First-principles data

PBE run on TiNbAl4 (space group Amm2) finished: density of states N(E) averaged over approximately E_F ± 0.2 eV = 0.630 states/eV per atom
vdW-DF-cx run on TiS2 (space group P-3m1) finished: density of states N(E) averaged over approximately E_F ± 0.2 eV = 0.168 states/eV per atom, average v_F = 3.130 10⁵ m/s
r2SCAN run on ScAu2 (space group I4/mmm) finished: density of states N(E) averaged over approximately E_F ± 0.2 eV = 0.344 states/eV per atom, average v_F = 6.013 10⁵ m/s
LAK run on Ca2P (space group R-3m), (0001) biaxial strain, ε = -1% finished: density of states N(E) averaged over approximately E_F ± 0.2 eV = 0.434 states/eV per atom, average v_F = 3.930 10⁵ m/s